Computed values

PBEsol gives half-Heusler TaPtGa a bulk modulus of 194 GPa.

r2SCAN predicts that tetragonal Ir₁₉Al₁₆Si₂₆ (#139) has a bulk modulus of 186 GPa.